DFT results

We ran CCSD(T)//PBE0-D3(BJ) on the gas-phase reaction SiI4 → SiI3 + I and found that its DH_298 (bond dissociation enthalpy) is 269.9 kJ/mol.
We ran r2SCAN meta-GGA on polar orthorhombic (Pca21) Hf0.5Zr0.5O2 with La on 6.25% of the cation sites and compensating vacancies on 1.56% of the O sites ((111) film at -1% biaxial strain, one quasi-random Hf15Zr15La2O63 cell, lowest unconstrained path found for polarization reversal in 32 formula units) (remark: not checked against measurements) and found that its ferroelectric switching barrier is 41.8 meV per formula unit.
We ran HSE06 hybrid DFT on an O vacancy that has trapped two H in amorphous In–Zn oxide of composition In:Zn = 5:1 (remark: a learned potential made the glass; not checked against measurements) and found that its standard deviation of the minimum single-jump activation energy across sites (H hopping among metals, charge 0) is 0.22 eV.
We ran scalar-relativistic CCSD(T) on an isolated pair of neutral N and Na atoms (lowest electronic state found, spin-unrestricted) (remark: unlike r2SCAN's) and found that its number of spin-up minus spin-down electrons with the atoms 1.4 Å apart is 0.00.
When the aqueous cleavage of the Si-O bond of Si(OSiH3)F2-OSiH3 (a cluster model of SiO2) by water (3 further explicit waters, in pure water, associative path) is calculated with ωB97M-V/C-PCM//B3LYP-D4 (remark: this method missed its lab check), the free energy of activation ΔG_act (25 °C, max. rise from reactants or any prior minimum) is 48.6 kJ/mol and the log10 k (Eyring, per bond, k in s⁻¹, 25 °C, pure water) is 4.3.
When Zn diffusion in the Σ9 symmetric tilt grain boundary of fcc Cu with (221) boundary plane and [11̄0] tilt axis is calculated with GGA-PBEsol (remark: the same calculation in r2SCAN missed its lab check), the [11̄0] diffusion activation energy, migration plus any defect formation is 0.98 eV, the [114̄] diffusion activation energy, migration plus any defect formation is 0.98 eV, the minimum activation energy over directions, referenced to bulk diffusion is -1.03 eV and the activation energy of the triple product sδD_gb minus that of bulk diffusion (easiest direction) is -1.09 eV.
When [TeO₂(HO₂)(OH)₃]²⁻(aq) (octahedral, singlet, ligand bound by 1 O, protonated at O; ligand, in any protonation state: peroxide) is calculated with B3LYP-D4/C-PCM with no outer waters, the highest harmonic vibrational frequency is 3755 1/cm.
When O₃(ad) on an Ir(111) slab preloaded with 1.9 acac ligands per nm² (1.61 nm² cell, acac: acetylacetonate) is calculated with rev-vdW-DF2 (remark: an adsorbed state may be short-lived; it may split as it lands), the net QTAIM charge on the adsorbate is -0.89 e, the adsorption-induced work function shift Δφ is 0.18 eV and the highest harmonic vibrational frequency of the adsorbate is 716 1/cm.
When Fe_Pt at the (111) intrinsic stacking fault in Pt [Fm3̄m, No. 225] is calculated with r2SCAN meta-GGA (remark: not checked against measurements; this method probably overstates the magnetism), the segregation energy at the site closest to the fault plane (negative = bound) is 0.031 eV and the segregation energy at the lowest-energy site near the fault (negative = bound) is -0.033 eV.
When the W_B defect in zinc-blende BP [F4̄3m, No. 216] (-1 charge state, 1 × 10²⁰ defects per cm³, excluding phonon scattering by free carriers) is calculated with PBEsol (partly with r2SCAN force constants) + T-matrix and Boltzmann transport (remark: the same calculation in r2SCAN missed its lab check on dopants that give free carriers; from a small supercell, whose images affect the defect strongly), the phonon thermal conductivity kph at room temperature for a Casimir length of 20 nm is 24.4 W/m-K, the phonon thermal conductivity kph at room temperature for a Casimir length of 100 nm is 50.2 W/m-K and the phonon thermal conductivity kph at room temperature for a Casimir length of 1000 nm is 74.7 W/m-K.
When Al-terminated RuAl(100) with one Ru atom 1.3 Å below the surface replaced by O (structural relaxation displaces oxygen from the site) is calculated with rev-vdW-DF2 (remark: this method missed its lab check on pure metals), the ΔE for host + H₂O(g) → host with O replacing one Ru + H₂(g) + Ru(s) is -0.41 eV and the segregation energy ΔE_seg referenced to a like site 4.3 Å beneath the surface (negative values favour this site) is -2.47 eV.
When gaseous NiF3 (name: nickel trifluoride) is calculated with PBE0-D3(BJ)//ωB97X-D3(BJ), the electronic spin-state splitting E_doublet − E_quartet is 0.53 eV.
We ran r2SCAN meta-GGA on a Si dangling bond bonded to two C atoms and one N atom near the interface between nitrided SiO2 and 4H-SiC(11-20) (0.6 Å into the 4H-SiC from interface 1, total charge 0, reaction: Si-H + HCl → Si-Cl + H2) (remark: one path at one site in one model; not checked against measurements) and found that its EIS − [E(neutral passivated site) + E(HCl, gas)] is 1.34 eV, its ETS − [E(neutral passivated site) + E(HCl, gas)] is 1.96 eV, its energy of the final state with respect to the neutral passivated site alone and a free HCl molecule is 0.30 eV and its reaction energy from isolated reactants to isolated products is -0.63 eV.
When an O atom (bonded to 3 Si at 1.71 to 1.81 Å; 1.7 Å from the defect's centre; 2.8 Å into the amorphous SiO2 from the interface) at a Si dangling bond (backed by three O) (charge +1; 3.4 Å into the amorphous SiO2 from the interface) in a stack of (001)Si/SiO₂ structure (model no. 4) is calculated with HSE06 ΔSCF (remark: atoms' shifts narrowly missed their lab check; one small model of the interface), the O 1s BE shift (reference: mean peak position inside the amorphous SiO₂, defect absent) is 2.59 eV.
We ran r2SCAN+rVV10 on a 5-layer stack of WS2 in AbA CaC BcB AbA BaB stacking (site letters run upward through the stack, cations lowercase and anions uppercase) (remark: not checked against measurements) and found that its valence band maximum at the Γ point with respect to the top-surface vacuum level is -5.244 eV, its wavefunction weight on layer 1 from the bottom at the valence band edge Ev is 15 %, its wavefunction weight on layer 2 from the bottom at the valence band edge Ev is 42 %, its wavefunction weight on layer 3 from the bottom at the valence band edge Ev is 31 %, its wavefunction weight on layer 4 from the bottom at the valence band edge Ev is 10 % and its wavefunction weight on layer 5 from the bottom at the valence band edge Ev is 1 %.
We ran one-shot HSE06 on r2SCAN+rVV10 orbitals and geometries on a free-standing (10-10) film of 2 cation layers cut from hexagonal (P-3m1) La2O3 (indexed with a = 3.9 Å, b = 3.9 Å, c = 6.1 Å, no adsorbates) (remark: this method missed its lab check; it may have no barrier to the lower form; only metastable; the k-mesh can miss a band edge) and found that its depth of the bulk valence band maximum below the average of the two surface vacuum levels is 6.64 eV.